Simulation summary

hybrid DFT (HSE06) gives ScHf3C2Te2 [P-3m1, trigonal] (P-3m1-ordered, unlike-pair fraction 17%) a calculated band gap of 0.00 eV.
DFT-LDA gives Ti3Fe2Ag [P4/mmm, tetragonal] a calculated band gap of 0.00 eV.